[HSE06 hybrid DFT] Ag₆Mo₂O₇F₃Cl in P3m1, trigonal, neutral missing oxygen atom (site 1 of 3), 38 atoms per supercell, pure elements as reference (remark: doubtful: it includes the strain energy of another functional's geometry): E_form = 2.87 eV
[DFT (PBEsol)] Nb₄MoNi in P4/mmm, tetragonal: average volume per atom = 16.0 Å^3/atom
[DFT-LDA] ordered Si₀.₅Ge₀.₅ in R3, rhombohedral, neutral missing germanium atom (site 3 of 4), simulation box of 48 atoms (remark: doubtful): net magnetic moment of the simulation cell (spin only) = 0.000 Bohr magnetons
[DFT (PBEsol)] LaYGa₂ in P4/mmm, tetragonal: formation enthalpy = -0.61 eV/atom
[HSEsol] ordered FrBr₀.₈I₀.₂ in Immm, orthorhombic (remark: doubtful): direction-averaged hole mass m_h (harmonic mean) = 1.276 mₑ
[r2SCAN+D3(BJ)] ZnGaAsS in R3m, rhombohedral, (112̄0) facet, t_film = 17.6 Å: surface energy = 0.75 J/m^2
[HSE06 hybrid DFT] In6GaBi in P4/mmm, neutral Ga interstitial, 32-atom cell, from the pure elements (remark: doubtful: it includes the strain energy of another functional's geometry): E_form = 0.61 eV
[DFT (PBEsol)] RbCdInIBr₅ in P1, triclinic (remark: doubtful): direction-averaged hole mass m_h (harmonic mean) = 2.095 mₑ